DFT results

## aqueous-phase hydrolysis of the W-O linkage by H3O⁺ in the WO2(OH)-OWO2OH cluster representing WO3, microsolvated by 4 additional H2O, c(etchant) = 1 mol/L, bond hydrolysis
B3LYP-D4/C-PCM results
remark: this method missed its lab check; the vibrations don't confirm a saddle; the metal has fewer neighbors than in many solids, so may react far more easily than its film; the metal may hold too few waters; ωB97M-V's barriers on metals are below measured ones; forms with a further bridge, which can be much lower, were left out
free-energy increase ΔG at 25 °C between the two states identified by ωB97M-V as setting the barrier: 39.2 kJ mol⁻¹

## pristine TiN (100) facet, surface Ti atom (bonded to 5 N, and to Cl of the adsorbate; level with the adsorbate-free surface's top heavy atom; one of 4 alike) beside intact adsorbed SnCl4, 0.86 nm⁻² coverage
r2SCAN ΔSCF on r2SCAN+rVV10 geometries results
remark: its lab check passed, but had no case like this
binding energy offset of the titanium 2p3/2 photoemission peak from the substrate's own peak: 0.28 eV
Ti 2p3/2 initial-state shift vs. the substrate line: 0.38 eV
final-state component of the Ti 2p3/2 CLS (referenced to the substrate line): -0.10 eV

## amorphous In-Zn-O with In:Zn = 1:3, In atom (bonded to 5 O; 3.45 Å from the defect) at two interstitial H from a split H2 (charge 0; as one H on metal and a hydroxyl; the metals nearest to either H are Zn at 1.6 Å, Zn at 1.7 Å, Zn at 2.5 Å, Zn at 2.5 Å and In at 2.7 Å)
DFT-r2SCAN results
remark: such values missed their lab check, which had only other elements; a learned potential made the glass; includes a lasting rearrangement of the glass
QCC C_Q for In-115: 146 MHz
EFG tensor asymmetry: 0.89

## metathesis reaction RuO(CH3)2F2 + Al(CH3)3 → RuO(CH3)3F + Al(CH3)2F in the gas phase
r2SCAN-D4//ωB97X-D3(BJ) results
remark: not checked against measurements
enthalpy of reaction at 298 K: -151.4 kJ mol⁻¹

## wurtzite aluminium nitride, phosphorus incorporated on the nitrogen sublattice (P_N), net magnetization 1 μB (q = +3), 0 μB (q = +2)
DD-r2SCAN + one-dimensional multiphonon theory with HSE06 coupling results
remark: the same atoms are lower as another defect; the repulsion is overstated; depends on where the coupling is taken; such values missed their lab check badly, and real capture can be far faster
hole trapping cross-section at 300 K, direct multiphonon mechanism, trap charge +2 before capture: 6e-24 cm²

## amorphous Ga-Zn-O with Ga:Zn = 2:1, O atom (neighbours Ga at 1.86 Å (which has 4 O), Ga at 1.88 Å (4 O), Zn at 1.95 Å (4 O); 2.94 Å from the defect) at an O vacancy (charge +2; the missing O was bonded to 2 Ga and 1 Zn; nearest metals Ga at 2.3 Å, Ga at 2.5 Å, Ga at 2.6 Å, Zn at 3.1 Å and Ga at 3.4 Å)
r2SCAN with a full core hole results
remark: such values missed their lab check; a learned potential made the glass
E_onset(with defect) − E_onset(without defect) for the same atom's O K-edge absorption: -0.03 eV
O K-edge absorption centroid shift relative to the same atom without the defect: 0.20 eV

## ZnF2(110), ligand transfer F* + SnCl4 → Cl* + SnFCl3, which hands Cl to a top Zn atom (originally bonded to 5 F), cell area 1.65 nm²
r2SCAN+rVV10 results
zero-point energy correction to the activation barrier, relative to the adsorbed state: 0.01 eV
change in zero-point energy from the separated reactants to the transition state: 0.03 eV
ΔZPE_ads (before reaction): 0.02 eV

## clean gold (111) surface, ordered monolayer of the phosphonic acid C6H6F9O3P (R-PO(OH)2 → RPO3H* + ½ H2, R = 1H,1H,2H,2H-perfluorohexyl)
r2SCAN+rVV10 on rev-vdW-DF2 geometries results
remark: not checked against measurements; without the herringbone reconstruction; a small difference, which magnifies errors
differential reaction energy per molecule from 2.29 to 2.75 molecules/nm² (negative = favorable): -0.9 eV
differential reaction energy per molecule from 2.75 to 3.43 molecules/nm² (negative = favorable): -1.2 eV

## amorphous In-Ga-O with In:Ga = 2:1, O atom (neighbours In at 2.19 Å (which has 6 O), In at 2.20 Å (5 O), In at 2.25 Å (6 O), In at 2.30 Å (6 O); 2.02 Å from the defect) at an O vacancy (charge +2; the missing O was bonded to 2 In and 2 Ga; nearest metals Ga at 2.3 Å, Ga at 2.3 Å, In at 2.4 Å, In at 2.4 Å and In at 3.6 Å)
LAK with a full core hole on r2SCAN geometries results
remark: such values missed their lab check; a learned potential made the glass
E_onset(with defect) − E_onset(without defect) for the same atom's O K-edge absorption: 0.10 eV
O K-edge absorption centroid shift relative to the same atom without the defect: -0.67 eV

## alpha-aluminium oxide, complex formed by carbon incorporated on the oxygen sublattice and silicon incorporated on the aluminum sublattice (C_O–Si_Al), charge +1, spin 1, about C1 symmetry, nucleus: O with 4 Al at 1.85 to 2.03 Å, 2.58 Å from the atom with the most spin
DFT-HSE06 results
net p-electron spin within the atom's projector augmented-wave sphere: 0.055 electrons

## short-circuited Mo(110)/wurtzite Al0.67Sc0.33N(0001)/Mo(110) capacitor, 8 cation planes thick, ordered alloy with zigzag chains of the rarer cation, bcc Mo strained to fit the film, single domain, with Si in place of all the outermost cations at its top interface, polarized away from the top interface
HSE06 band edges on the r2SCAN+rVV10 line-up results
remark: this method missed its lab check; an interface reacted
electron injection barrier at the electrode from which the polarization points away: 1.17 eV
electron Schottky barrier height with polarization pointing toward the interface: 1.69 eV
p-type Schottky barrier with polarisation pointing away from the interface: 2.92 eV
hole injection barrier at the electrode to which the polarization points: 2.40 eV

## α-cristobalite SiO2(101) with 4.9 single silanols per nm², band of the symmetric C-H stretch of CH3 bonded to O (3 modes per cell) at the reacting site before the step O-Hf(OMe)3* → O-HfH(OMe)2* + H2C=O (earlier: Hf(OMe)4 monomer binds at O-H and loses OMe as MeOH), 1.6 nm² cell
r2SCAN+rVV10 results
remark: not checked against measurements
absolute IR intensity A per cell (E-field perpendicular to the surface): 88 km/mol